| Formula | Symmetry | System | Method | Remark | Result |
|---|---|---|---|---|---|
| gaseous HfI2 | - | - | ωB97M-V//PBE0-D3(BJ) | spin-contaminated | spin multiplicity of the ground state 1 |
| gas-phase formation of MoO$_{2}$(NH$_{2}$NH)Br and HBr from MoO$_{2}$Br$_{2}$ and N$_{2}$H$_{4}$ by protonolysis | - | - | transition-state theory with Eckart tunneling on PBE0-D3(BJ)//ωB97X-D3(BJ) | the same calculation in ωB97M-V missed its lab check on rates | log10 of the high-pressure-limit rate constant (cm³ molecule⁻¹ s⁻¹) at 100 °C -15.4; log10 of the high-pressure-limit rate constant (cm³ molecule⁻¹ s⁻¹) at 200 °C -15.3; log10 of the high-pressure-limit rate constant (cm³ molecule⁻¹ s⁻¹) at 300 °C -15.3; log10 of the high-pressure-limit rate constant (cm³ molecule⁻¹ s⁻¹) at 400 °C -15.2 |
| diamond cubic Si | Fd-3m | B on Si's site next to interstitial Cr, charge +1, spin 2, about Cs symmetry, nucleus: Si with 4 Si at 2.35 to 2.45 Å and 1 Cr at 2.50 Å, 2.5 Å from the atom with the most spin | r2SCAN on HSE06 geometries | the isotropic part lacks core polarization | ²⁹Si Fermi contact term 4.73 MHz; axial component b of the ²⁹Si hyperfine tensor (A∥ = a + 2b) 1.52 MHz |
| electron-attachment-induced cleavage of vapor-phase (CH$_{2}$SiH$_{3}$)$_{2}$ into neutral SiH$_{3}$CHCH$_{2}$SiH$_{3}$ and the atomic hydrogen anion | - | parent molecule: 1,4-disilabutane | B2GP-PLYP-D3(BJ)//ωB97X-D3(BJ) | not checked against measurements | thermochemical threshold E$_{th}$(0 K) 3.42 eV |